DFT results

r²SCAN+D3(BJ) predicts that a Cu2InScO4(11-20) slab (#164) (film 8.1 angstroms in thickness) has a CBM depth below vacuum of 3.56 eV.